Calculated properties

Within r²SCAN+rVV10, the reaction Si-N + CH3OH → Si-OCH3 + H-N of one molecule with one Si-N bond in amorphous SiOCN (hydrogen content 11 at.%, cell composition Si$_{40}$O$_{40}$N$_{18}$C$_{10}$H$_{14}$) (IS, molecule in place beside a typical 1.72 Å Si–N bond, Si site with 2 O and 2 N, leaving N bonded to 3 Si at 122° and 127° to the bond) (remark: the glass is a bond-switching model) is found to have an attacked-Si Bader charge of 3.18 e, a net atomic charge of the leaving N from Bader analysis of -2.30 e, a Bader charge of the oxygen from the molecule of -1.19 e and a Bader charge on the transferred H atom of 0.63 e.
Within r²SCAN+rVV10, the reaction Si-O + NH3 → Si-NH2 + H-O of one molecule with one Si-O bond in Hf$_{2}$Si$_{2}$O$_{5}$N$_{2}$ (amorphous) (at one 1.6 Å bond picked as typical, with the attacked Si bonded to 2 O and 2 N, and the leaving O to 1 Si and 2 Hf at angles of 94° and 154° to the bond, at the transition state) (remark: a learned potential made the glass; other bonds change too; the highest of 3 saddles; a higher saddle may lie on the way) is found to have an attacked-Si Bader charge of 3.12 e, a net atomic charge of the leaving O from Bader analysis of -1.42 e, a Bader charge of the nitrogen from the molecule of -1.66 e and a Bader charge on the transferred H atom of 0.64 e.
Within r²SCAN+rVV10, the reaction Si-O + H2S → Si-SH + H-O of one molecule with one Si-O bond in HfSiO$_{4}$ (amorphous) (pre-reaction complex at a representative 1.62 Å Si–O bond, attacked Si coordinated by 4 O, leaving O by 2 Si at 138° to that bond) (remark: a learned potential made the glass) is found to have an attacked-Si Bader charge of 3.26 e, a net atomic charge of the leaving O from Bader analysis of -1.63 e, a Bader charge of the sulfur from the molecule of 0.09 e and a Bader charge on the transferred H atom of -0.03 e.
Within r²SCAN+rVV10, the reaction Si-Si + CH3OH → Si-OCH3 + H-Si of one molecule with one Si-Si bond in a-Si:H with 10 at.% H (H$_{12}$Si$_{108}$ model) (at one 2.45 Å bond picked for a low transition state, with the attacked Si bonded to 1 H and 3 Si, and the leaving Si to 4 Si at angles of 109°, 119° and 122° to the bond, with the molecule beside it, before it reacts) (remark: a learned potential made the glass) is found to have an attacked-Si Bader charge of 0.48 e, a net atomic charge of the leaving Si from Bader analysis of 0.02 e, a Bader charge of the oxygen from the molecule of -1.19 e and a Bader charge on the transferred H atom of 0.60 e.
The reaction Si-O + NH3 → Si-NH2 + H-O of one molecule with one Si-O bond in amorphous Y2Si2O7 (at one 1.64 Å bond picked as typical, with the attacked Si bonded to 4 O, and the leaving O to 1 Si and 2 Y at angles of 121° and 128° to the bond, before the molecule comes) was studied in r²SCAN+rVV10 (remark: a learned potential made the glass), where its attacked-Si Bader charge equals 3.21 e and its net atomic charge of the leaving O from Bader analysis equals -1.56 e.
The reaction Si-CH3 + CH3OH → Si-OCH3 + CH4 of one molecule with one Si-CH3 bond in porous organosilicate glass (SiCOH) with two methyl groups to three Si (modelled as Si27C18O45H54) (at one 1.84 Å bond picked for a low transition state, with the attacked Si bonded to 3 O and 1 C, and the leaving C to 3 H and 1 Si at angles of 111°, 111° and 112° to the bond, with the molecule beside it, before it reacts) was studied in r²SCAN+rVV10 (remark: the glass is a bond-switching model), where its attacked-Si Bader charge equals 3.15 e, its net atomic charge of the leaving C from Bader analysis equals -0.76 e, its Bader charge of the oxygen from the molecule equals -1.17 e and its Bader charge on the transferred H atom equals 0.61 e.
The reaction Si-O + HBr → Si-Br + H-O of one molecule with one Si-O bond in organosilicate glass (SiCOH) with CH3/Si = 1/3 (Si$_{30}$C$_{10}$O$_{55}$H$_{30}$ model) (before reaction, molecule adjacent to a single bond of length 1.62 Å selected for low TS energy, target Si bound to 4 O, departing O bound to 2 Si with a bond angle of 122°) was studied in r²SCAN+rVV10 (remark: the glass is a bond-switching model), where its attacked-Si Bader charge equals 3.25 e, its net atomic charge of the leaving O from Bader analysis equals -1.62 e, its Bader charge of the bromine from the molecule equals -0.19 e and its Bader charge on the transferred H atom equals 0.19 e.
Within r²SCAN+rVV10, the reaction Si-O + HBr → Si-Br + H-O of one molecule with one Si-O bond in amorphous SiOₓ with x = 1.75 (modelled as Si40O70) (at one 1.64 Å bond picked for a low product, with the attacked Si bonded to 4 O, and the leaving O to 2 Si at an angle of 128° to the bond, in the product) (remark: the glass is a bond-switching model) is found to have an attacked-Si Bader charge of 3.15 e, a net atomic charge of the leaving O from Bader analysis of -1.48 e, a Bader charge of the bromine from the molecule of -0.69 e and a Bader charge on the transferred H atom of 0.66 e.